First-principles data

diiron boride (I4/mcm, No. 140), Ru_Fe, substitution level 1/16
functional: HSE06
remark: doubtful
substitution energy: -0.36 eV